First-principles data

compound	symmetry	system	functional	remark	result
underdense amorphous InGaZnO4 of density 4.75 g/cm³	-	In atom (bonded to 5 O; 2.76 Å from the defect) at interstitial H (charge +1; as a hydroxyl; nearest metals In at 2.6 Å, In at 2.6 Å, Zn at 2.8 Å, In at 2.8 Å and Zn at 3.0 Å)	HSE06 on r2SCAN geometries	such values missed their lab check, which had only other elements; a learned potential made the glass	¹¹⁵In quadrupole coupling C_Q (eQV_zz/h) -149 MHz
the aqueous conversion of [Ce(C6H5O2)(H2O)7]²⁺ (capped square antiprismatic, doublet, ligand bound by 1 phenolic O and 1 phenolic OH, protonated at coordinated phenolic O) to [Ce(C6H5O2)(H2O)6]²⁺ (square antiprismatic, doublet, ligand bound by 1 phenolic O and 1 phenolic OH, protonated at coordinated phenolic O)	-	balanced by liquid water; ligand, in any protonation state: catecholate	r2SCAN-D4/SMD//B3LYP-D4 with no outer waters	not checked against measurements; Ce's f orbital was held fixed, which can move it by several kJ/mol	standard-state Gibbs free energy change (25 °C) -3.0 kJ mol⁻¹
Ni2Si	Pnma	interstitial C, under 1 bar each of CH4 and H2, if no compound forms	DFT (r2SCAN)	not checked against measurements	base-10 logarithm of the solid solubility of carbon at 100 °C in atoms per matrix atom -46.2; base-10 logarithm of the solid solubility of carbon at 400 °C in atoms per matrix atom -23.5; base-10 logarithm of the solid solubility of carbon at 800 °C in atoms per matrix atom -12.8
gas-phase dissociative electron attachment e⁻ + InMe2(OH) → InMe(OH) + CH3⁻	-	-	PBE0-D3(BJ)//ωB97X-D3(BJ)	not checked against measurements	0 K thermochemical limit for the reaction 2.60 eV
tetragonal (P42/nmc) HfO2 with Y on 6.25% of the cation sites and Ta on 6.25% of the cation sites	-	clamped to the polar phase's (001) plane at 0% biaxial strain, in its own lowest orientation, one quasi-random Hf28Y2Ta2O64 cell	r2SCAN+rVV10	the tetragonal cell is distorted, and is tetragonal only on average	effective coordination of O atoms 3.2; mean bond length around O 2.121 Å
e + IrF2(NH2) → F + IrF(NH2)+ + 2e (dissociative ionization, gas phase)	-	-	CCSD(T)//ωB97X-D3(BJ)	not checked against measurements	0 K thermochemical limit for the reaction 12.90 eV
tetragonal TiTaN2	I4_1/amd, no. 141	Mo_i migration, alloy with an ordered atomic arrangement	optB86b-vdW on r2SCAN geometries	not checked against measurements	migration barrier Em (∥ [100]) 1.06 eV; Em (3D) 1.06 eV; formation energy of the highest transition state for Mo migration, referenced to bulk Mo 9.64 eV
amorphous SiO2 with 4.1 OH/nm²	-	reaction O-H* + Hf(NEtMe)4 → O-Hf(NEtMe)3* + HNEtMe (Hf(NEtMe)4 = tetrakis(ethylmethylamido)hafnium) at a full inhibitor layer of acetic acid (bound by AcOH + OH* → C2H3O2* + H2O; 3.4 per nm²), less one molecule per cell,, 1.45 nm² of surface per supercell	optB88-vdW//r2SCAN+rVV10	not checked against measurements; one patch of a glass that a learned potential made; the slab has a lower form	ΔE_rxn (separated reactants → adsorbed products) -2.49 eV
isolated system of one neutral copper atom and one neutral yttrium atom	-	lowest electronic state found, relative to the separated-atom limit	scalar-relativistic r2SCAN	not checked against measurements	two-body interaction energy at 1.2 Å separation 44.19 eV; two-body interaction energy at 1.3 Å separation 27.50 eV; two-body interaction energy at 1.4 Å separation 16.95 eV; two-body interaction energy at 1.5 Å separation 10.31 eV; two-body interaction energy at 1.6 Å separation 6.126 eV; two-body interaction energy at 1.8 Å separation 1.637 eV
diamond cubic silicon	Fd-3m, no. 227	substitutional As impurity next to N in an interstitial position, charge +1, spin 1/2, about C1 symmetry, nucleus: Si with 4 Si at 2.37 to 2.46 Å, 3.3 Å from the atom with the most spin	hybrid DFT (HSE06)	this charge is never the stable one; the isotropic part lacks core polarization	²⁹Si Fermi contact term -105 MHz; ²⁹Si anisotropic hyperfine parameter b (with A∥ = a + 2b) -4.26 MHz
amorphous Si3N4 with 4.3×10¹⁴ cm⁻² NH2 and 4.3×10¹⁴ cm⁻² NH	-	bis(ethylcyclopentadienyl)ruthenium adsorbed on a full inhibitor layer of trichloro(propyl)silane (bound by Si(nPr)Cl3 + H* → SiC3H7Cl2* + HCl; 2.6 per nm²), 1.16 nm² of surface per supercell	r2SCAN+rVV10	not checked against measurements; one patch of a glass that a learned potential made; the slab has a lower form	adsorption energy for molecular (undissociated) adsorption, negative if favorable -0.85 eV
bare RuAl (110) substrate	-	surface Ru atom (bonded to H, 6 Al and 4 Ru, and to Al of the adsorbate; 0.1 Å above the adsorbate-free surface's top heavy atom; one of 2 alike) beside intact adsorbed AlH3(NMe3), θ = 1.00 nm⁻²	r2SCAN+rVV10	partly dissociated, with a bond stretched by over 18%	bond distance R(Ru–H) 1.66 Å; shortest Ru–Al bond 2.56 Å; d_max(Ru–Al) 2.69 Å; minimum Ru–Ru bond length 2.92 Å; d_max(Ru–Ru) 3.09 Å; interatomic distance of the Ru-Al bond (substrate to adsorbate) 2.52 Å